Calculated properties

Q: What does Boltzmann equation in r²SCAN give for alpha-aluminum oxide (R-3c)?
A: The relative coherence contribution to the lattice thermal conductivity at 300 K (BTE, r2SCAN) is 1.71 %, the κ_L,max/κ_L,min at 300 K (r2SCAN, BTE) is 1.10, the smallest principal value of the lattice thermal conductivity tensor at 300 K from the Boltzmann transport equation with r²SCAN is 34.67 W m-1 K-1, the mean fractional phonon linewidth ⟨Γ/ω⟩ at T = 300 K from r²SCAN is 0.7 % and the average κ_L at 300 K (BTE, r2SCAN) is 35.85 W m-1 K-1.
When Al2O3 (R-3c) is measured, the thermal conductivity is 30 W/(m K) (hexagonal).